DFT results

PBE gives L12 Fe3Ga (Pm-3m, cubic) (+1.5% biaxial strain in the (001) plane) a computed band gap Eg of 0.0 eV.
LAK gives ordered Hf0.5Ti0.5O2 (Pmmn, orthorhombic) (at 4 GPa) a computed band gap Eg of 2.9 eV. In experiments on Hf0.5Ti0.5O2 (orthorhombic, Pbcn), the optical gap is 3.42 eV (film, annealed, indirect allowed transition, XPS Hf:Ti 0.38:0.62, optical absorption).
PBEsol gives L12 AlPt3 a computed band gap Eg of 0.0 eV.
PBEsol0 predicts that InAl2As3 (P3m1) (-1% biaxial strain in the (0001) plane) has a computed band gap Eg of 2.2 eV.
PBE gives Sb2V2P3Cl3 (Pmm2, orthorhombic) (at 2 GPa) a computed band gap Eg of 0.0 eV.
PBEsol0 predicts that GeSc2Se2Te2 (Imm2, orthorhombic) (remark: doubtful: the step to a band edge, which was taken from another method's bands, may not hold here) has a computed band gap Eg of 1.3 eV.
PBE+D3 predicts that ordered MgGe0.5Si0.5O3 (R3, rhombohedral) (R3 order with 12% unlike pairs) has a computed band gap Eg of 2.3 eV.
PBE gives FePtNi (Imm2, orthorhombic) a computed band gap Eg of 0.0 eV.
PBEsol0 gives Pb3STe2 (I4/mmm, tetragonal) (I4mm order) a computed band gap Eg of 1.2 eV.
SCAN predicts that TaWMo2 (P2/m, monoclinic) (+2% biaxial strain in the (001) plane) has a computed band gap Eg of 0.0 eV.
WC gives Heusler LaCu2In (-4.5% uniaxial strain along [111], other dimensions held) a computed band gap Eg of 0.0 eV.
mBJ gives MgZn2S3 (Cm, monoclinic) (Imm2 order) a computed band gap Eg of 4.3 eV.